Fe14NiIr (Cmmm) / DFT (r2SCAN) / Fe–Fe nearest-neighbor distance: 2.44 Å / nearest-neighbour Fe–Ir distance: 2.50 Å / nearest-neighbour Fe–Ni distance: 2.50 Å
Zn10ScCa (Pmmm, no. 47) / DFT (r2SCAN) / Zn–Zn nearest-neighbor distance: 2.53 Å / nearest-neighbour Sc–Zn distance: 2.95 Å / nearest-neighbour Ca–Zn distance: 3.05 Å
Fe7Cr (I4/mmm, no. 139) / DFT (r2SCAN) / Fe–Fe nearest-neighbor distance: 2.46 Å / nearest-neighbour Cr–Fe distance: 2.49 Å
Al9Ru2 (P2_1/c, no. 14) / DFT (r2SCAN) / nearest-neighbour Ru–Al distance: 2.46 Å